Calculated properties

MACE-MPA-0 (machine-learned potential) run on SrIrFeB2 (I-4m2, no. 119) finished: elastic constant C44 = 29.77 GPa, Poisson's ratio (Hill average) = 0.257, longitudinal speed of sound in a polycrystal = 4.572 km/s, transverse speed of sound in a polycrystal = 2.615 km/s, elastic Debye temperature = 343.5 K
Stillinger-Weber (force field) run on Zn3HgS2Se2 (R3m, no. 160) finished: elastic constant C44 = 28.41 GPa, Poisson's ratio (Hill average) = 0.321, longitudinal speed of sound in a polycrystal = 4.459 km/s, transverse speed of sound in a polycrystal = 2.287 km/s, elastic Debye temperature = 269.5 K